DFT results

When Li2MgC2O6 in R-3 is calculated with r²SCAN (remark: doubtful: it includes the strain energy of another functional's geometry), the E_f is -2.09 eV/atom.